Compound & System & Theory & Remark & ¹⁷O C_Q [MHz] & Asymmetry parameter of the nuclear quadrupole interaction \\
\hline
amorphous InGaZnO4 (a-InGaZnO4) & O atom (bonded to 1 In, 2 Ga and 1 Zn at 1.86 to 2.17 Å), quenched structure 8, no defects & DFT-r2SCAN & such values missed their lab check; a learned potential made the glass & 2.71 & 0.59 \\